First-principles data

* amorphous In-Ga oxide (In:Ga = 2:1), In atom (bonded to 6 O at 2.08 to 2.47 Å), defect-free, quenched sample 4: LAK on r2SCAN geometries (remark: such values missed their lab check, which had only other elements; a learned potential made the glass; the sign means little, as η is near 1) C_Q(¹¹⁵In) 274 MHz
* Co(CH2CHCH2)(CO)3 on CoSi2(111) with Si termination and an I precoverage of 6.1 per nm², simulation cell of 1.49 nm² in the surface plane: RPBE//rev-vdW-DF2 (remark: the same calculation in rev-vdW-DF2 missed its lab check on clean surfaces; the search may have missed a lower arrangement of the layer) energy of adsorption (negative = exothermic) 0.18 eV, ΔΔE_ads vs. clean surface (positive = weaker binding) -0.11 eV
* wurtzite BeO, H in an interstitial position, N↑ − N↓ equivalent to 0 μB at q = +1 and 1 μB at q = 0, higher-lying local minimum at q = +1: HSE06 (remark: one charge is never the lowest (negative U); from an extrapolated curve; such values missed their lab check) Franck–Condon shift d_FC in charge state 0, from the geometry of charge state +1 4.11 eV
* zinc-blende InP (space group F-43m), Si on P's site, charge 0, spin 1/2, about Cs symmetry, nucleus: In with 4 P at 2.56 to 2.57 Å, 6.47 Å from the atom with the most spin, mean of 2 alike: r2SCAN on HSE06 geometries (remark: sensitive to the k-mesh; the isotropic part lacks core polarization; in a test radical the isotropic part was over 25% off the all-electron value) ¹¹⁵In isotropic hyperfine constant -19.9 MHz, ¹¹⁵In dipolar hyperfine coupling T (A∥ = A_iso + 2T) 6.25 MHz
* hydroxyl-covered monoclinic ZrO2(-111) with a bridging OH density of 4.5 × 10¹⁴ cm⁻², Co atom (in C12H10Co2O6; bonded to 4 C and Co, and to O of the surface) of reacted dicobalt hexacarbonyl tert-butylacetylene (rearranged), adsorbed at a surface density of 0.75 × 10¹⁴ per cm²: r2SCAN+rVV10 (remark: other products may be lower) shortest Co–C bond length 1.74 angstrom, maximum Co–C bond length 1.94 angstrom, d(Co–Co) 2.43 angstrom, adsorbate–surface Co–O bond length 2.02 angstrom, height above the topmost non-hydrogen atom of the adsorbate-free surface 1.7 angstrom
* Bi_Nb in a-NbN, averaged over the different sites: RPBE on r2SCAN geometries (remark: not checked against measurements; a learned potential made the glass; some hops differ from the host atom's; sites were chosen for an easy hop of the host's atom) vacancy binding energy, E_b, with a neighbouring Nb vacancy (positive if attractive) 0.44 eV, difference in vacancy-mediated diffusion activation energy from Nb self-diffusion, taken as barrier difference less vacancy binding energy -1.49 eV
* diamond (C), substitutional Al impurity complexed with a substitutional Mg impurity, charge 0, spin 1/2, about Cs symmetry, nucleus: Al with 6 C at 1.88 to 2.26 Å and 1 Mg at 2.16 Å, part of the defect, 1.93 Å from the atom with the most spin: r2SCAN on HSE06 geometries (remark: the isotropic part lacks core polarization) a_iso(²⁷Al) -51.8 MHz, ²⁷Al anisotropic hyperfine constant b (A∥ = a + 2b) 6.95 MHz
* α-AlF3(01-12) at the pentacoordinated surface site, ligand transfer F* + NbCl5 → Cl* + NbFCl4, which hands Cl to a top Al atom (originally bonded to 5 F), lateral cell area of 1.92 nm²: r2SCAN+rVV10 (remark: this method missed its lab check on barriers; no saddle was found; the ligand ends on another atom) energy barrier from the adsorbed state 1.86 eV
* wurtzite Al0.86B0.14N(0001) film sandwiched between Ta-terminated TaN(111) electrodes under short-circuit conditions, 8 cation planes across the film, ordered cation sublattice with zigzag chains of the minority species, film's in-plane lattice imposed on NaCl-type TaN, no domain walls: TASK on r2SCAN+rVV10 geometries (remark: the same calculation in r2SCAN+rVV10 missed its lab check; an interface reacted; includes any change in the interface's bonding) n-type SBH difference between polarization states (away from minus toward the electrode) -0.09 eV
* LaAlO3 (amorphous), one Kr atom, at the TS, bottleneck of one cell, d(center–nearest atom) = 1.81 Å in the unperturbed host, guest–host d_min = 2.56 Å for Kr···O: r2SCAN+rVV10 (remark: a learned potential made the glass; bonds of the glass change; what the saddle joins is unconfirmed; the barrier is only a lower bound for its path; a lower path may be missing) q_Bader(Kr) -0.02 e, maximum atomic displacement of the glass 2.07 angstrom, strain energy of the glass network 1.99 eV, residual E_strain (gas removed) 0.15 eV
* reaction Al(CH3)3* → Al(CH3)2* + CH3* on Al-terminated θ-CuAl2(001) precovered with 2.2 Me-amd per nm², 1.83 nm² cell, Me-amd: N,N'-dimethylacetamidinate: harmonic transition-state theory on r2SCAN+rVV10//rev-vdW-DF2 (remark: the same calculation in rev-vdW-DF2 missed its lab check on clean surfaces' barriers; the layer has a lower arrangement that the search missed) log₁₀ of the forward rate constant k_f (s⁻¹) at 200 °C 6.6, log₁₀ of the forward rate constant k_f (s⁻¹) at 300 °C 7.4, log₁₀ of the forward rate constant k_f (s⁻¹) at 400 °C 8.0, log10 of the reverse rate constant in s⁻¹ at 300 °C, per site at unit coverages 6.2, log10 of the probability of reaction per impinging gas molecule at 300 °C, provided the layer does not block it -0.1
* zinc-blende ZnSe (space group F-43m), Ir on the Zn site: r2SCAN (remark: this charge state isn't settled) Bader charge on Ir for defect charge state q = +1 0.29 e
* uncovered Ni(100) surface, etch step Cl2(g) → 2 Cl (each on 4 Ni) (Cl2 breaking its Cl-Cl bond), lateral cell area of 0.96 nm²: rev-vdW-DF2//r2SCAN+rVV10 (remark: not checked against measurements) energy change from the separated reactants to the product -4.94 eV
* cleavage of oxygen from surface-bound MoOBr4, with MoBr4 and O both staying adsorbed, on Mo5Si3(110) terminated by silicon: rev-vdW-DF2 (remark: this method puts whole depositions too far uphill) surface reaction energy ΔE, each adsorbate in its own cell -0.28 eV
* corundum (Al2O3), C on the O site complexed with Si on the Al site, charge +1, spin 1, about C1 symmetry, nucleus: Al with 5 O at 1.84 to 1.98 Å and 1 C at 2.00 Å, 2.0 Å from the atom with the most spin: PBEsol on HSE06 geometries (remark: the isotropic part lacks core polarization) a_iso(²⁷Al) 20.1 MHz, ²⁷Al anisotropic hyperfine constant b (A∥ = a + 2b) 4.80 MHz
* Si_i point defect near the SiO2-on-Si3N4 interface, 2.3 Å into the amorphous Si3N4 from interface 1, bonded to 2 N at charge +2, bonded to 1 N + 3 Si at charge -2, Fermi level at the VBM of amorphous Si3N4, against Si: HISS (remark: one site in one model; includes a wider rearrangement of the stack; not checked against measurements) defect formation energy E_f for q = -1 6.14 eV